* CaIrGaAl (space group C2/m): r2SCAN mean Bader basin volume V_Bader of Ca 14.1 Å^3, mean Bader basin volume V_Bader of Ir 33.2 Å^3, mean Bader basin volume V_Bader of Ga 19.3 Å^3, mean Bader basin volume V_Bader of Al 12.2 Å^3